First-principles data

crystal & space group & functional & d(log moment)/d(log volume) & hydrostatic bulk modulus [GPa] \\
\hline
AlPdTi$_6$ & C2/m & r²SCAN & 2.45 & 114 \\